{"formula": "tetragonal MoPd2Pt", "sg": "I4/mmm", "xc": "DFT-r2SCAN", "volume-normalized absorption cross section of a small nanosphere in water (400–700 nm) [μm²/μm³]": 6.6, "volume-normalized absorption cross section of a small nanosphere in water (700–1350 nm) [μm²/μm³]": 2.7}